DFT results

Q: What does HSE06 give for IrMnO8Rh2 (space group Cmmm)?
A: The theoretical band-gap energy is 0.00 eV.

Q: What does r²SCAN give for HgMgS2 (space group R3m)?
A: The r2SCAN band gap before spin-orbit correction is 1.13 eV.

Task: estimate the r²SCAN result for Al2CaGa2Ir (space group Pmma).
Answer: size of the Ga NMR quadrupolar coupling CQ 18.0 MHz and highest-frequency Ga NQR line 9.39 MHz

Task: estimate the r²SCAN result for In2IrNd (space group Cmcm).
Answer: imaginary part of the interband dielectric function at 0.5 eV 44, imaginary part of the interband dielectric function at 0.75 eV 29, imaginary part of the interband dielectric function at 1 eV 25, imaginary part of the interband dielectric function at 1.25 eV 19, imaginary part of the interband dielectric function at 1.5 eV 19 and imaginary part of the interband dielectric function at 2 eV 20

Task: estimate the r²SCAN result for LaRhIrSnP (space group P4/nmm).
Answer: average net Bader charge per La atom 1.63 e, average net Bader charge per Rh atom -0.53 e, average net Bader charge per Ir atom -1.01 e, average net Bader charge per Sn atom 0.36 e and average net Bader charge per P atom -0.45 e

Q: What does r²SCAN give for BPd2Y (space group P6_222)?
A: The ratio of absorption cross-section to particle volume for a small sphere suspended in water at wavelengths of 400 to 700 nm is 17 μm²/μm³ and the ratio of absorption cross-section to particle volume for a small sphere suspended in water at wavelengths of 700 to 1350 nm is 5.2 μm²/μm³.

Q: What does r²SCAN shifted to the HSE06 gap give for TlTaS3 (space group Pnma)?
A: The long-wavelength refractive index is 3.10, the ion-clamped dielectric constant is 9.62, the real refractive index (589 nm) is 3.05, the optical birefringence (λ → ∞) is 0.443, the birefringence value (Δn) at λ = 589 nm is 0.165 and the threshold energy for direct absorption of 1 per micrometer is 1.31 eV.

Task: estimate the HSE06 result for AgZn2F6 (space group C2/m).
Answer: theoretical band-gap energy 2.13 eV

Task: estimate the r²SCAN result for Ga5Ni2Zr4 (space group P2/m).
Answer: imaginary part of the interband dielectric function at 3 eV 18 and imaginary part of the interband dielectric function at 5 eV 10

Q: What does r²SCAN give for AuCa8Pd2 (space group Cm)?
A: The ΔEf is -0.41 eV/atom.

Q: What does HSE06 give for Al2O12Si4 (space group P-1)?
A: The theoretical band-gap energy is 5.71 eV.

Q: What does HSE06 give for CoLi2O8Sn3 (space group R-3m)?
A: The maximum magnitude of the atomic-sphere moment μ(Co) is 2.64 Bohr magnetons.

Task: estimate the r²SCAN result for Ti3Fe2Cu (space group P4/mmm).
Answer: magnetic moment at the Fe site 1.64 Bohr magnetons and magnetic moment at the Cu site -0.07 Bohr magnetons

Q: What does r²SCAN give for Sr2MgNiSn6 (space group P-3m1)?
A: The EFG tensor eigenvalue Vzz for Sr is -0.13 ×10²¹ V/m², the asymmetry parameter η of the Sr EFG tensor is 0.00, the size of the Sr NMR quadrupolar coupling CQ is 0.940 MHz, the highest-frequency Sr NQR line is 0.157 MHz, the EFG tensor eigenvalue Vzz for Mg is 0.05 ×10²¹ V/m² and the asymmetry parameter η of the Mg EFG tensor is 0.00.

Q: What does r²SCAN give for Chevrel phase LuMo6S8?
A: The mean atomic volume is 18.0 Å^3/atom.

Task: estimate the r²SCAN result for BaCaSi2Zn2 (space group P-3m1) (remark: metallic, and in good metals electrons carry most of the heat).
Answer: K/G 1.32, compressional wave velocity 5.04 km s⁻¹, transverse sound velocity 3.10 km s⁻¹, Debye velocity 3.42 km s⁻¹, Debye temperature θD 354 K and amorphous limit of the lattice thermal conductivity 0.76 W m-1 K-1

Q: What does r²SCAN+rVV10 shifted to the HSE06 gap give for Rh(NH3)3Cl3 (space group P21/m)?
A: The n(589 nm) at 32° from the a axis is 1.82, the 589 nm refractive index for polarization 36° off the c-axis is 1.86 and the refractive index along the b axis at 589 nm is 1.86.
In experiments on Rh(NH3)3Cl3 (phase not stated), the refractive index is 1.766 (least principal value).

Task: estimate the r²SCAN result for Ga3Sr2Zn2 (space group C2/m).
Answer: shear elastic modulus 22.7 GPa, Young's modulus 58.0 GPa, transverse contraction ratio 0.28, crystallographic density Dx 5.02 g/cm3, bulk modulus under hydrostatic loading 42.5 GPa and AU 0.93

Q: What does r²SCAN give for Y6CSe2S3 (space group C2/m)?
A: The elastic stiffness C44 is 93.4 GPa, the elastic stiffness C55 is 45.8 GPa, the elastic stiffness C66 is 45.4 GPa, the elastic stiffness C15 is 8.1 GPa, the elastic stiffness C25 is -10.0 GPa and the elastic stiffness C35 is -8.5 GPa.

Q: What does r²SCAN give for Ge2Ir2Pr (space group P4/nmm)?
A: The ΔEf is -0.84 eV/atom.

Task: estimate the r²SCAN result for Ag2Ga (space group Cmc2_1).
Answer: Ag 4d orbital occupancy per atom 9.8, occupied Ag 4d band center relative to the Fermi level -5.29 eV, Ga 4s orbital occupancy per atom 1.4, occupied Ga 4s band center relative to the Fermi level -6.60 eV, Ga 4p orbital occupancy per atom 2.5 and occupied Ga 4p band center relative to the Fermi level -3.53 eV

Task: estimate the r²SCAN+U result for NiO4Te (space group Imma).
Answer: shear elastic modulus 50.2 GPa, Young's modulus 126 GPa, transverse contraction ratio 0.25, crystallographic density Dx 5.29 g/cm3, bulk modulus under hydrostatic loading 78.3 GPa and AU 1.4

Q: What does r²SCAN give for CuHf3Mn2 (space group P4/mmm)?
A: The imaginary part of the interband dielectric function at 3 eV is 11 and the imaginary part of the interband dielectric function at 5 eV is 11.

Q: What does r²SCAN give for BaCa4Sr3 (space group Immm)?
A: The Ba 5p orbital occupancy per atom is 6.0 and the occupied Ba 5p band center relative to the Fermi level is -14.58 eV.